With r2SCAN, we obtain for ZrMo2O8 in C2/c (at 600 K) a wavenumber below which vibrational modes carry 50% of the heat current of 89 1/cm and a wavenumber below which vibrational modes carry 90% of the heat current of 678 1/cm.

With r²SCAN+U, we obtain for monoclinic ferric phosphate (at 300 K) a wavenumber below which vibrational modes carry 50% of the heat current of 51 1/cm and a wavenumber below which vibrational modes carry 90% of the heat current of 177 1/cm.

With r²SCAN+U, we obtain for Ba2Co(SeO3)2Cl2 in Pnnm (at 300 K) a wavenumber below which vibrational modes carry 50% of the heat current of 44 1/cm and a wavenumber below which vibrational modes carry 90% of the heat current of 198 1/cm.

Calculations on ordered Mg0.5Cd0.5Se in P3m1, no. 156 (at 300 K) with r²SCAN+rVV10 yield a wavenumber below which vibrational modes carry 50% of the heat current of 38 1/cm and a wavenumber below which vibrational modes carry 90% of the heat current of 87 1/cm.

With r2SCAN, we obtain for Cu2CdSiS4 in I-42m (at 300 K) a wavenumber below which vibrational modes carry 50% of the heat current of 33 1/cm and a wavenumber below which vibrational modes carry 90% of the heat current of 63 1/cm.

Calculations on La2OSeF2 in R-3m, no. 166 (at 300 K) with r2SCAN yield a wavenumber below which vibrational modes carry 50% of the heat current of 64 1/cm and a wavenumber below which vibrational modes carry 90% of the heat current of 133 1/cm.

With r2SCAN, we obtain for SrAs2O6 in P63/mcm (at 300 K) a wavenumber below which vibrational modes carry 50% of the heat current of 87 1/cm and a wavenumber below which vibrational modes carry 90% of the heat current of 318 1/cm.

With r2SCAN, we obtain for CsNaTiO3 in Cmcm, no. 63 (at 600 K) a wavenumber below which vibrational modes carry 50% of the heat current of 61 1/cm and a wavenumber below which vibrational modes carry 90% of the heat current of 469 1/cm.